{"compound": "Sc2Pt3Cu3", "space_group": "Pmmm, no. 47", "method": "r²SCAN", "real part of the relative permittivity at 633 nm": 1.7, "imaginary part of the dielectric constant at a wavelength of 633 nm": 26}
{"compound": "Cu3SF2", "space_group": "Imm2, no. 44", "method": "r²SCAN", "real part of the relative permittivity at 633 nm": 4.2, "imaginary part of the dielectric constant at a wavelength of 633 nm": 3.3}
{"compound": "Ca2Ir2Sn2B", "space_group": "C2/m, no. 12", "method": "r²SCAN", "real part of the relative permittivity at 633 nm": 3.7, "imaginary part of the dielectric constant at a wavelength of 633 nm": 14}
{"compound": "La2Ir4InSn3", "space_group": "P-4m2, no. 115", "method": "r²SCAN", "real part of the relative permittivity at 633 nm": 2.1, "imaginary part of the dielectric constant at a wavelength of 633 nm": 17}